MoNbSSe₃ (P3m1, no. 156), I_Se (site 1 of 3), 1 in every 12 substituted; optB88-vdW; substitution energy: 0.69 eV
cubic indium mononitride, (110) surface, 8.9 Å thick film; WC (remark: doubtful: it includes the strain energy of another functional's geometry); surface energy: 1.40 J/m²
TiNbO4 (I-4m2), (100) surface, 3.9 Å film; r²SCAN; density of states within about 0.2 eV of the Fermi level: 0.388 states/eV per atom
lithium indate (R3̄m, no. 166); PBEsol; static permittivity: 27.0
Al₃PAs₂ (I4̄m2, no. 119), neutral V_P, relative to the pure elements, supercell of 30 atoms; LDA; defect formation energy: 4.33 eV
cobalt triantimonide skutterudite, Pd_Co, 1 in every 8 substituted; r²SCAN; lattice constant a: 9.115 Å; mean distance from the doped site to its 6 nearest neighbours: 2.646 Å; change in volume per atom: 2.125 %
magnesium monoxide (P4₂/mnm, no. 136), (100) surface, 13.9 Å thick film; AM05; electron affinity: 2.28 eV [measured: MgO (Fm-3m): electron affinity 1 eV]
full-Heusler Pd₂LiGe, Co_Pd, 1 in every 16 substituted; PBEsol; density of states within about 0.4 eV of the Fermi level: 0.465 states/eV per atom; spin polarisation near the Fermi level: -3.98 %; net spin moment of the cell: 1.672 μB; largest spin moment on one atom: 1.085 μB
fcc palladium, neutral Oᵢ, relative to the pure elements, supercell of 27 atoms; SevenNet-l3i5 (machine-learned potential); defect formation energy: 0.46 eV
Al₄CuRu (P4/mmm, no. 123), Zn_Al, doped with 12.5% zinc; MS2; density of states within about 0.4 eV of the Fermi level: 0.351 states/eV per atom
AlGa3PAs2Sb (Cm); MACE-MPA-0 (machine-learned potential); energy of formation: -0.33 eV per atom
BiSnCu₂ (P6̄m2, no. 187), (112̄0) surface, 8.5 Å thick film; PET-OMat-S (machine-learned potential); surface energy: 0.68 J/m²